compound  symmetry  system  theory  remark  electron effective mass m* [m_0]  experiment
SrSi₄O₉  C2  -  r2SCAN+rVV10  -  0.60  -
SrO₂  Pnma  +1.5% biaxial strain in the (010) plane, other dimensions held  DFT (r2SCAN)  doubtful: the k-points may have missed a band edge, or a crossing of bands  1.06  -
CO₂-III  Cmce  +2.4% uniaxial strain along [100]  rev-vdW-DF2  -  0.73  -
GaAlTeSSe  Pc  +2.25% shear strain between [100] and [010]  DFT (r2SCAN)  -  1.03  -
NbHfSrNaO₆  F4̄3m  +1% biaxial strain in the (001) plane  DFT (r2SCAN)  -  0.53  -
ordered AlTa₀.₅Nb₀.₅O₄  Cm  -3% biaxial strain in the (100) plane, other dimensions held  revTPSS  -  1.45  -
fcc Kr  -  -  r2SCAN+D3(BJ)  -  0.47  electron mass 0.5 m_e (solid, from Wannier series of methyl iodide impurity, impurity absorption spectra)
WZnN₂  P6₃/mmc  -  r2SCAN+SOC  -  0.47  -
CSe₂  P4₂/mnm  -  rMS-RPBEl  doubtful  1.12  -
CuH  P63mc  +1.2% biaxial strain in the (0001) plane  PBEsol+D3  -  0.16  -
BiAuCs₂  Cmcm  +3% biaxial strain in the (100) plane, other dimensions held  hybrid DFT (HSE06)  -  0.22  -
ordered Cu₂Cd₀.₅Hg₀.₅Br₄  Amm2  -  DFT (PBEsol)  doubtful: the gap is so narrow that the bands may be inverted  0.14  -
In3GaAl2N6  P1  -  DFT (r2SCAN)  -  0.15  -
CaO₂  Pa3̄  -  TM  doubtful  5.39  -
Mg2Zn3S2Te3  R3m  -  WC  -  0.18  -
Sn2H2Cl4  P21/c  -  DFT-LDA  -  1.58  -
M-type LuTaO4  C2/c  +0.5% biaxial strain in the (001) plane  SOGGA11  doubtful  1.63  -
Mg₂HgS₂Se  R3m  -  EV93  -  0.19  -
Y2Se3  P-3m1  +1.5% shear strain between [1-100] and [0001]  HISS  doubtful  0.37  -
LaSrF₅  P4/mmm  -  vdW-DF3-opt2  doubtful  8.35  -
SrGe3Te4  Pm  -  DFT (r2SCAN)  doubtful  0.27  -
Hg2Zn5Se7  I-4m2  -  DFT (PBEsol)  doubtful: the gap is so narrow that the bands may be inverted  0.04  -
CH₄N₂S  P2₁/c  at 8 GPa  r2SCAN+D3(BJ)  doubtful: two programs disagree under rVV10  0.88  -
BeLi₂SiTe₄  P1  -  PBEsol+D3  -  0.48  -
Li₂HSbS₄  P1  -  DFT-LDA  doubtful  0.52  -
NaK₂GeOF₅  I4mm  +0.75% biaxial strain in the (110) plane  DFT (PBEsol)  -  0.57  -
smithsonite (ZnCO3)  R-3c  -  DFT (PBEsol)  -  0.67  -
ordered Hf₀.₅Zr₀.₅O₂  P4/nmm  -  HLE17  -  1.18  -
C₃₂H₂₂Br₂O₂  P1̄  at 2 GPa  HISS  doubtful  2.65  -
Zn₆CdSe₇  R3m  +0.75% biaxial strain in the (0001) plane  DFT (r2SCAN)  -  0.12  -
SrCaS2O8  R-3  -  LAK  -  0.48  -
alpha-KrF₂  -  -  DFT-LDA  -  0.82  -